Computed values

HSE06+D3 gives Cd$_3$Te$_2$S (space group P3m1) a net magnetic moment of 0.0 μB/atom.

PBE0 gives B2 strontium oxide a net magnetic moment of 0.0 μB/atom.

r2SCAN meta-GGA predicts that AgCd$_2$AlSe$_4$ (space group Pmn2$_1$) has a net magnetic moment of 0.0 μB/atom.

r2SCAN meta-GGA gives AgMgVO$_4$ (space group Pnma) a net magnetic moment of 0.0 μB/atom.

r2SCAN meta-GGA gives BaMn$_2$Ru$_4$O$_{11}$ (space group C2/c) a net magnetic moment of 0.1 μB/atom.

r2SCAN+rVV10 predicts that Ti$_2$NiB$_2$ (space group Cmmm) (remark: the magnetic order is undecided) has a net magnetic moment of 0.0 μB/atom.

r2SCAN+rVV10 predicts that K2Cd3Te4 (space group Pnma) has a net magnetic moment of 0.0 μB/atom.

r2SCAN meta-GGA gives Sr$_2$GdRuO$_6$ (space group P2$_1$/c) a net magnetic moment of 0.0 μB/atom.

r2SCAN meta-GGA gives Mg$_2$ScCr$_3$Se$_8$ (space group R$\bar{3}$m) a net magnetic moment of 0.0 μB/atom.

r2SCAN meta-GGA gives Th2AsON (space group P3m1) a net magnetic moment of 0.0 μB/atom.

r2SCAN meta-GGA predicts that half-Heusler LiMgSb (space group F-43m) has a net magnetic moment of 0.0 μB/atom.

r2SCAN meta-GGA gives Cr2VO6 (space group P42/mnm) a net magnetic moment of 0.6 μB/atom.